DFT results

We ran DFT-r2SCAN on Co27Mn26Lu in R3m, #160 and found that its formation energy per atom is -0.09 eV per atom.
We ran r2SCANh on Zn23GeMo8N32 in P1, #1 (no spin) and found that its calculated electronic band gap is 1.63 eV.
When MAX-phase SnHf2N is calculated with DFT-r2SCAN, the mass per unit volume is 12.23 g/cm3, the ΔE vs. competing phases is 66 meV/atom, the atomisation energy per atom is 6.32 eV per atom and the electronic density of states at the Fermi level N(E_F) is 0.39 per eV per atom.
We ran DFT-r2SCAN on Nb4Ta2CuBa4CsO20 in Pm, #6 and found that its total magnetic moment per atom is 0.00 μ_B/atom.
We ran DFT-r2SCAN on Ac2Pd2Pb in P4/mbm and found that its calculated electronic band gap is 0.00 eV.
When KZnAs in P63/mmc is calculated with r2SCAN+rVV10, the total magnetic moment per atom is 0.00 μ_B/atom.
When GaCu3Ni(20-1) in Cm, #8 (no spin) is calculated with DFT-r2SCAN, the surface energy γ is 1.71 J/m².
We ran DFT-r2SCAN on FeMoAs2 in P2_1/m, #11 (no spin) and found that its mass per unit volume is 8.43 g/cm3, its atomisation energy per atom is 4.08 eV per atom and its electronic density of states at the Fermi level N(E_F) is 0.80 per eV per atom.